First-principles data

ωB97X-D3(BJ) run on gaseous Co(SiCl3)(CO)3, name: tricarbonyl(trichlorosilyl)cobalt finished: Co–Si distance = 2.164 Å, shortest centre–ligand Co–C bond distance = 1.771 Å, largest Co–C separation between centre and ligand = 1.813 Å, smallest angle between two Co–C bonds at the same Co atom = 98 deg, largest ∠C–Co–C = 132 deg, smallest carbon–cobalt–silicon angle = 90 deg
r²SCAN+rVV10 run on surface-chlorinated monoclinic HfO2(-111) (Cl coverage: 9.2 atoms/nm²), reaction Hf(py)* + pyridine(g) → Hf(py)2* (py = pyridine) at a top Hf atom (originally bonded to 4 O and 3 Cl), 1.31 nm² supercell (remark: not checked against measurements; a state may be metastable; crowded by its periodic images; includes the strain of a crowded layer; may include a rearrangement of the surface) finished: ligand-uptake reaction energy = -0.81 eV
transition-state theory on RPBE//r²SCAN+rVV10 run on W(110) with a terrace I coverage of 3.5 nm⁻², etch step *WI3 + *I → WI4(g) (the W is an adatom, and takes I from the terrace), 1.13 nm² supercell (remark: not checked against measurements; other bonds change too; the products lie above the transition state) finished: log10 k for crossing the barrier at 25 °C (k in s⁻¹) = 8.4, log10 k for crossing the barrier at 250 °C (k in s⁻¹) = 10.1, log10 k for crossing the barrier at 600 °C (k in s⁻¹) = 11.1
DFT-HSE06 run on Ti-substituted ZrO2 (monoclinic, P21/c) with a Ti cation fraction of 37.5%, cell and ions relaxed to zero stress, single Zr20Ti12O64 SQS cell (remark: not checked against measurements) finished: pseudocubic short-axis length = 5.037 Å, median of the three pseudocubic lattice parameters = 5.054 Å, longest pseudocubic lattice constant = 5.285 Å
PBEsol + Boltzmann transport with a constant mean free path run on PbPd2Lu2 [P4/mbm], DFT-r2SCAN optimised crystal structure (remark: not checked against measurements) finished: transverse orbital magnetoresistance Δρ/ρ at Bλ = 100 T nm (averaged over three axes) = 1.6 %, transverse orbital magnetoresistance Δρ/ρ at Bλ = 1000 T nm (averaged over three axes) = 38 %, longitudinal orbital MR (three-axis average, field × mean free path = 100 T nm) = 0.63 %, longitudinal orbital MR (three-axis average, field × mean free path = 1000 T nm) = 9.8 %
r²SCAN-D4//ωB97X-D3(BJ) run on gas-phase ion-pair formation e⁻ + AlF3(OMe2) → AlF3⁻ + Me2O⁺ + e⁻ (remark: not checked against measurements) finished: minimum energy thermochemically required for the reaction at 0 K = 9.94 eV
CCSD(T)//ωB97X-D3(BJ) run on gaseous RuH4, name: ruthenium tetrahydride (remark: not checked against measurements) finished: vertical IE = 8.81 eV, IE_ad (rearranged cation structure) = 8.10 eV, vertical EA = 0.32 eV, EA_ad = 0.76 eV, vertical detachment energy (VDE) of the anion = 2.01 eV
PBEsol ΔSCF on r²SCAN+rVV10 geometries run on surface of dried amorphous SiO2, with exposed Si atoms under strain and 1.4 free OH per square nanometre, Cl atom (in ClF; bonded to F, and to O of the surface) of reacted ClF3 (split into ClFO (with O from the slab, with no bond to the surface) and 2 × F (on Si)), surface concentration Γ = 0.69 nm⁻² (remark: its lab check passed, but had no case like this; one small patch, and a learned potential made the glass; the surface is metastable, as it has a lower form; other products may be lower; less sure, as electrons probably drifted into a level that the hole pulls down) finished: Cl 2p3/2 binding energy (referenced to the vacuum level of the adsorbate-free surface, calibrated to one measured line) = 210.25 eV
harmonic transition-state theory on rev-vdW-DF2 run on dissociation of adsorbed CH2CH into adsorbed CH2C and H on the Al/Sc-terminated Al3Sc(111) surface (remark: this method missed its lab check on barriers) finished: log10 of the forward rate constant in s⁻¹ at 200 °C = 3.8, log10 of the forward rate constant in s⁻¹ at 300 °C = 5.5, log10 of the forward rate constant in s⁻¹ at 400 °C = 6.8, log10 k_b (s⁻¹ per site, unit coverages) at 300 °C = 3.6
r²SCAN ΔSCF on r²SCAN+rVV10 geometries run on bare (0001)-oriented cobalt surface, Cl atom (bonded to 3 Co of the surface) of the adsorbed product of the step MoOCl4 → MoOCl3* + Cl*, surface concentration Γ = 1.19 nm⁻² (remark: not checked against measurements; the product may have lower forms) finished: Cl 2p3/2 core-electron binding energy shift (ΔCEBE) relative to Cl bound to Mo in an isolated MoOCl4 molecule once the adsorbate-free substrate's work function is added = -2.19 eV, initial-state contribution to the chlorine 2p3/2 chemical shift from chlorine bonded to molybdenum in MoOCl4 vapour, corrected by adding the adsorbate-free substrate's work function = 0.19 eV, electronic relaxation part of the work-function-corrected chlorine 2p3/2 XPS shift vs. Cl attached to Mo in MoOCl4 vapour (Φ of the adsorbate-free surface added) = -2.38 eV
unimolecular rate theory on r²SCAN-D4//PBE0-D3(BJ) run on gaseous POF3, 10 Pa in 100 Pa N2 (remark: the same calculation in ωB97M-V missed its lab check on main-group rates; the fastest channel needs a change of spin, so may be far slower) finished: log₁₀ k_uni,tot (s⁻¹), upper bound for one-step decomposition at T = 100 °C = -60.4, log₁₀ k_uni,tot (s⁻¹), upper bound for one-step decomposition at T = 200 °C = -44.3, log₁₀ k_uni,tot (s⁻¹), upper bound for one-step decomposition at T = 300 °C = -33.9, log₁₀ k_uni,tot (s⁻¹), upper bound for one-step decomposition at T = 400 °C = -26.7
DFT-r2SCAN run on a-InGaZnO4 at a low density of 5.53 g/cm³, H atom (neighbours In at 1.81 Å (which has 5 O), In at 2.04 Å (5 O); nearest O at 2.44 and 2.50 Å) at interstitial H (charge -1; as H on metal; nearest metals In at 1.8 Å, In at 2.0 Å, In at 3.3 Å, Zn at 3.4 Å and Ga at 3.4 Å) (remark: such values missed their lab check, which had only other elements; a learned potential made the glass; usually not the lowest form at this charge) finished: ²H quadrupolar coupling constant (C_Q) = 0.049 MHz, electric field gradient asymmetry parameter = 0.45
HSE06 (partly with r²SCAN force constants) + T-matrix and Boltzmann transport run on cubic BAs [F-43m], Sb on B's site, neutral, 1e20 defects/cm³ (remark: the same calculation in r2SCAN missed its lab check; rough, as its electronic state depends on the k-points; rough, as an atom is too loosely held to be harmonic; the force constants are rough) finished: κ_lat at 300 K with the defects modeled as pure mass disorder = 153 W/m-K, lattice thermal conductivity κ_L at 300 K including only the force-constant perturbation of the defect = 110 W/m-K
PBEsol + Boltzmann transport with a constant relaxation time run on B33 HfNi [Cmcm], r2SCAN structure, axes a < c < b (remark: the same calculation in r2SCAN missed its lab check on Hall coefficients for a constant mean free path; a component's sign depends on the scattering that is assumed) finished: weak-field ordinary Hall coefficient at 295 K with the magnetic field along the a axis = -4.16 ×10⁻¹⁰ m³/C, ordinary R_H at 295 K (H ∥ b, low-field limit, negative if electron-like) = -0.451 ×10⁻¹⁰ m³/C, ordinary weak-field Hall coefficient at 295 K with the field along the c axis (negative for electron-like carriers) = -2.37 ×10⁻¹⁰ m³/C, orientationally averaged weak-field ordinary Hall coefficient at 295 K = -2.33 ×10⁻¹⁰ m³/C
RPA on r²SCAN's orbitals run on extra Cu atom in organosilicate glass (SiCOH), CH2 bridge fraction 25%, q = +1 e, averaged over the simulation cells (remark: not checked against measurements; the glass is a bond-switching model; from 1 of 3 cells) finished: correction to the r2SCAN migration barrier, 10 Å from the minimum-energy site = 0.12 eV
harmonic transition-state theory on optB88-vdW//rev-vdW-DF2 run on the reaction CH2C(C)O* → CH2CO* + C* on Pt(111) (remark: the same calculation in rev-vdW-DF2 missed its lab check on barriers) finished: log10 of the forward rate constant in s⁻¹ at 200 °C = 5.4, log10 of the forward rate constant in s⁻¹ at 300 °C = 6.7, log10 of the forward rate constant in s⁻¹ at 400 °C = 7.7, log10 k_b (s⁻¹ per site, unit coverages) at 300 °C = 3.7